Simulation summary

ReI3 (space group P21/m)
functional: DD-r2SCANH
computed widest gap in the density of states around E_F: 1.545 eV
computed energy gap between occupied and unoccupied states: 1.545 eV

In2KClBr2 (space group I4/mmm), neutral missing bromine atom, simulation box of 30 atoms
functional: HSE06 hybrid DFT
computed widest gap in the density of states around E_F: 1.995 eV
computed energy gap between occupied and unoccupied states: 0.000 eV